DFT results

At the MACE-MPA-0 (machine-learned potential) level, TiWRu<sub>3</sub>Co<sub>3</sub> (P-4m2, No. 115) shows a volume per atom of 13.1 Å3/atom.
According to DFT (PBEsol), HgMg<sub>4</sub>Se<sub>2</sub>Te<sub>3</sub> (R3m, No. 160) has a volume per atom of 30.7 Å3/atom.